DFT results

ordered GaSe0.5S0.5, two-dimensional crystal, biaxial in-plane strain ε = +1% | r²SCAN | electron band mass: 0.22 m_e
CaCdPF (P4/nmm) | revPBE+SOC | electron band mass: 0.23 m_e
Pb7SSe3Te3 (Cm, #8) | PBEsol (remark: doubtful: the gap is so narrow that the bands may be inverted) | electron band mass: 0.13 m_e
In2Si2O7 (C2/m, #12), (001) biaxial strain, ε = -1% | PBEsol | electron band mass: 0.35 m_e
AlInSc2N4 (R3m, #160), ordered R3m structure with 30% unlike-atom pairs | PBE | electron band mass: 0.55 m_e
ordered In0.75Al0.25N (Pm, #6), (001) biaxial strain, ε = -1.5% | LAK | electron band mass: 0.14 m_e
HfLi8O6 (R-3, #148), (0001) biaxial strain, ε = +2.4% | PBEsol (remark: doubtful) | electron band mass: 0.65 m_e
Zr2N2O (P1), -1.5% uniaxial strain along [001] | PBE | electron band mass: 1.00 m_e